formula; space group; functional; result
GeIBr; R-3m; HSE06 hybrid DFT; "assured m*_DOS,h (HSE06) 3.61 m0; HSE06 mean in-plane hole mass 3.045 m0"
trigonal calcium magnesium nitride; P3̄m1; HSE06 hybrid DFT; assured m*_DOS,h (HSE06) 1.33 m0